First-principles data

BEEF-vdW on rev-vdW-DF2 geometries predicts that an ordered monolayer of the phosphonic acid C4H11O3P (R-PO(OH)2 → RPO3H* + H*, R = butyl, H* on a surface anion) on bare tetragonal SrTiO3(001), TiO2-ended (4.95 molecules per nm², 3 per cell) (remark: this kind of calculation missed its lab check; such changes were mostly too negative; a proton has passed between the heads, so the equation gives their average form) has a work function shift ΔΦ on coating (vacuum-level step, excluding band bending) of -0.74 eV. RPBE on rescaled r2SCAN geometries gives F(i) in RuTi in No. 221 (p(HF) = p(H2) = 1 bar, assuming no compound formation) (remark: not checked against measurements) a log₁₀ solubility of F (F/host atomic ratio) at 100 °C of -55.3, a log₁₀ solubility of F (F/host atomic ratio) at 400 °C of -32.4 and a log₁₀ solubility of F (F/host atomic ratio) at 800 °C of -21.7. PBEsol on r2SCAN geometries gives Zn(Al) in AlRh in No. 221 (remark: not checked against measurements) a defect formation energy of dissolved Zn, chemical potentials fixed by bulk Zn and bulk Al of 0.84 eV. HSE gives Tc(Ge) in diamond-cubic Ge (lowest-energy configuration for each charge state) a trap level E_t − E_v (0/−) of 0.11 eV, a pressure coefficient of ε(0/-1) − E_V of -5 meV/GPa and a d[E_C − ε(0/-1)]/dP of 55 meV/GPa. HSE06 on r2SCAN geometries predicts that an O atom (bonded to 3 In and 1 Ga; 3.73 Å from the defect) at an O vacancy holding one H (charge +1; as H on metal; the missing O was bonded to 2 In and 1 Ga; nearest metals Ga at 1.9 Å, In at 2.1 Å, In at 2.4 Å, Ga at 3.0 Å and In at 3.1 Å) in amorphous indium gallium oxide with an atomic In:Ga ratio of 2:1 (remark: such values missed their lab check; a learned potential made the glass) has a ¹⁷O C_Q of 2.03 MHz. GGA-PBEsol gives the 8-formula-unit perovskite SrHfO3 cell containing 1 Bi and 1 Li in place of Sr atoms (lowest-energy configuration found, zero stress, space group Pm, pseudocubic axes with a ≤ b ≤ c) (remark: not checked against measurements) a unit cell parameter a of 4.048 Å, a unit-cell dimension b of 4.055 Å, a unit-cell edge length c of 4.079 Å, a V/Z of 66.97 Å^3, an average bond angle at the anions bridging octahedra of 154.5 ° and a largest absolute difference between a cell angle and 90° of 0.7 °. ωB97M-V//ωB97X-D3(BJ) gives gaseous Cr(CO)4(SMe2) (name: tetracarbonyl(dimethyl sulfide)chromium) (remark: a ground state's spin is unsure) a change in cation energy upon geometry optimization from the neutral structure of -0.41 eV. r²SCAN predicts that a regular Hf-O bond near the interface of HfO2/nitrided SiO2 on Si(001) (1.1 Å into the amorphous SiO2 from interface 2, the first interface of SiO2 with HfO2, total charge 0, reaction: Hf-O + HF → Hf-F + H-O) (remark: one path at one site in one model; may include a change elsewhere in the stack; the end is hardly a minimum; no saddle lies above both ends; only H's modes are counted, with one too many at the saddle; not checked against measurements) has a zero-point energy correction to the forward activation energy, with hydrogen of 0.026 eV, a change in forward barrier height due to zero-point energy, deuterated of 0.018 eV, a zero-point vibrational energy correction to the reverse activation barrier, ordinary hydrogen (¹H) of 0.004 eV, a ΔZPE‡_rev (D) of 0.003 eV, a reaction-energy shift from zero-point motion for ¹H of 0.022 eV and a ZPE correction to the reaction energy (D) of 0.016 eV.